DFT results

Q: What does r2SCAN give for Se replacing Bi in RbGaBiH [P3m1, no. 156] (1 out of 9) (remark: doubtful)?
A: The substitutional energy is -0.68 eV.

Task: estimate the HSE06 result for Ti replacing In in bismuth indate [Pnma, no. 62] (1 out of 8).
Answer: calculated widest band gap in the vicinity of the Fermi level 2.219 eV, calculated gap between the highest occupied and lowest unoccupied levels 2.219 eV, total magnetization of the cell 1 μ_B and largest atomic spin magnetic moment 0.770 μ_B

Task: estimate the PET-MAD-S 1.6+D3(BJ) (machine-learned potential) result for Ba2CdAsBi [Cmc21, no. 36].
Answer: lowest optical phonon frequency at Γ (imaginary shown as negative) 38.89 cm⁻¹

Q: What does PET-OMAD-S (machine-learned potential) give for Cs2Y2S3Te [P3m1, no. 156]?
A: The Voigt–Reuss–Hill shear modulus is 23.56 GPa, the E_Hill is 59.06 GPa, the stiffness matrix element C11 is 70.43 GPa, the stiffness matrix element C12 is 24.86 GPa, the stiffness matrix element C13 is 22.62 GPa and the stiffness matrix element C33 is 78.86 GPa.

Task: estimate the r2SCAN result for a neutral Ni antisite on the P site in UNi2P2 [I4/mmm, no. 139] (25-atom cell, chemical potentials of the pure elements) (remark: doubtful: it includes the strain energy of another functional's geometry).
Answer: defect formation enthalpy ΔHf 0.57 eV

Task: estimate the LDA result for the (010) surface of Li3OsO4 [C2/m] (7.2 Å film) (remark: not the ground state).
Answer: total magnetic moment per atom 0.13 Bohr magnetons per atom

Task: estimate the HSE06 result for the (110) surface plane of SrYO [C2/m, no. 12] (7.8 Å thin film) (remark: doubtful: it includes the strain energy of another functional's geometry).
Answer: γ_surf 0.59 J/m^2

Q: What does HSE06 give for a neutral Ta monovacancy in TaAl [P63/mmc, no. 194] (36-atom host supercell, Ta-rich regime) (remark: doubtful: it includes the strain energy of another functional's geometry)?
A: The defect formation enthalpy ΔHf is 3.88 eV.

Task: estimate the HSE06 result for a (110) film of HfPt2Au (about 12 Å thick, with Ag for the outermost Au).
Answer: electronic density of states near the Fermi level (within about 0.2 eV) 0.282 states/eV per atom

Task: estimate the HSE06 result for the (100) surface plane of Tl3ClBr2 [Immm, no. 71] (11.5 Å thin film).
Answer: ionization potential 5.81 eV

Task: estimate the HSE06 result for the (110) surface plane of Y3NbRu4 [P4/mmm, no. 123] (6.9 Å thin film).
Answer: calculated energy band gap 0.00 eV

Task: estimate the HSE06 result for Hf2Bi3Sb3 [Cm].
Answer: E_form -0.22 eV atom⁻¹

Q: What does HSE03 give for the (100) surface plane of Pd6ZnSi [I4/mmm, no. 139] (4.0 Å thin film) (remark: doubtful: it includes the strain energy of another functional's geometry)?
A: The γ_surf is 1.19 J/m^2.

Q: What does LDA give for Co replacing Ga in spinel zinc gallate [Fd-3m, no. 227] (1 out of 8)?
A: The calculated widest band gap in the vicinity of the Fermi level is 1.306 eV and the calculated gap between the highest occupied and lowest unoccupied levels is 1.306 eV.

Q: What does SevenNet-0 (machine-learned potential) give for InAl5N3As3 [Cm]?
A: The Voigt–Reuss–Hill shear modulus is 31.32 GPa, the E_Hill is 83.88 GPa, the νH is 0.339 and the Vickers hardness (empirical model) is 4.729 GPa.

Task: estimate the HSE12 result for Pb replacing Si in Ca2Pd6Si [R-3m, no. 166] (1 out of 4).
Answer: electronic density of states near the Fermi level (within about 0.4 eV) 0.183 states/eV per atom

Task: estimate the r2SCAN+SOC result for the (110) surface plane of Zr4PtCu [P4/mmm, no. 123] (7.0 Å thin film).
Answer: calculated energy band gap 0.00 eV

Task: estimate the PBEsol result for the (100) surface plane of barium copper sulfur fluoride [P4/nmm, no. 129] (8.1 Å thin film).
Answer: γ_surf 0.47 J/m^2

Task: estimate the r2SCAN result for the (110) surface plane of CaYAuSn [F-43m, no. 216] (12.9 Å thin film).
Answer: electronic density of states near the Fermi level (within about 0.2 eV) 0.343 states/eV per atom

Q: What does PBEsol give for NiHfAs2 [Pnma, no. 62]?
A: The volume per atom is 16.1 A^3/atom.

Q: What does LDA give for the (110) surface plane of Y3Cu [P4/mmm, no. 123] (7.3 Å thin film)?
A: The electronic density of states near the Fermi level (within about 0.2 eV) is 1.562 states/eV per atom.

Task: estimate the LDA result for Bi replacing Si in AlSiCN [P3m1, no. 156] (1 out of 18) (remark: doubtful: it includes the strain energy of another functional's geometry).
Answer: substitutional energy 7.04 eV

Task: estimate the HSE06+D3(BJ) result for a sheet of Bi4Sb2S2Te7 [P1] (1 layer) (remark: doubtful).
Answer: E_vac − E_CBM 4.60 eV

Q: What does HSEsol give for MgY3Pd2CuAl2 [Amm2]?
A: The electronic density of states near the Fermi level (within about 0.2 eV) is 0.493 states/eV per atom.

Q: What does PBEsol give for a slab model of the (100) surface of ordered Ba0.5Sr0.5Au2 (~7 Å slab cut parallel to {11-20} of the hexagonal parent structure, with Cu occupying the outermost Au sites)?
A: The electron work function is 3.04 eV.

Q: What does HSE06 give for the (001) surface plane of Sr2IrN2 [I4/mmm, no. 139] (12.4 Å thin film) (remark: doubtful: it includes the strain energy of another functional's geometry)?
A: The γ_surf is 0.70 J/m^2.

Q: What does r2SCAN give for Ga replacing In in Nb3In [P4/mmm, no. 123] (1 out of 8)?
A: The unit cell dimension a is 3.434 Å, the unit cell dimension c is 6.322 Å, the mean dopant-site bond length (CN = 14) is 3.098 Å and the volumetric strain based on volume per atom is -1.127 %.

Task: estimate the OFR2 result for a neutral Al monovacancy (3-fold site) in In3Al2N3As2 [Cm, no. 8] (cell size N_atoms = 30).
Answer: electronic density of states near the Fermi level (within about 0.4 eV) 0.285 states/eV per atom

Q: What does HSE06 give for a slab model of the (100) surface of Hf2Te (film thickness ~8 Å)?
A: The electronic density of states near the Fermi level (within about 0.2 eV) is 0.603 states/eV per atom.

Task: estimate the HSE06 result for the (11-20) surface plane of Ti4Ru [R-3m, no. 166] (8.8 Å thin film) (remark: doubtful: it includes the strain energy of another functional's geometry).
Answer: γ_surf 2.31 J/m^2

Q: What does PBEsol give for a neutral Au-on-Ni antisite in Ca2NiAuN [P4/mmm] (30-atom cell, from the pure elements)?
A: The defect formation enthalpy ΔHf is 1.06 eV.

Q: What does optB88-vdW give for the (110) surface plane of Y3PdZn2 [P4/mmm, no. 123] (7.5 Å thin film)?
A: The electron work function is 3.59 eV.